Calculated properties

Compound  Space group  Functional  Formation energy from the elements [eV per atom]
HfPt2B2  I4/mmm  LDA  -0.61